Calculated properties

SiC [P6₃/mmc] / PBE / density of states within about 0.2 eV of the Fermi level 0.117 states/eV per atom / energy relative to the R3m structure 786.2 meV/atom
Pb₃ZrHf₂O₉ [Amm2] / PBE / volume 15 Å³/atom